DFT results

Within HISS, Mg3ZrAu2 [#26] is found to have a calculated band gap of 0.0 eV. A neutral native lanthanum interstitial (La_i) in La13Zn2 [#2] (30-atom cell, La-rich) was studied in r²SCAN+D4, where its defect formation energy equals 0.8 eV.